Simulation summary

Y2TiMnSi2 (P-4m2, tetragonal); r²SCAN; states at the Fermi level per eV per atom of its element (Y 4d) 0.39; states at the Fermi level per eV per atom of its element (Ti 3d) 0.87; states at the Fermi level per eV per atom of its element (Mn 3d) 0.62; states at the Fermi level per eV per atom of its element (Si 3p) 0.10
PtAs2 (100) (Pa-3)/BaZrO3 (100) (Pm-3m); r2SCAN+rVV10 with HSE06 band edges; valence offset (film less substrate) 2.74 eV; conduction offset (film less substrate) -1.29 eV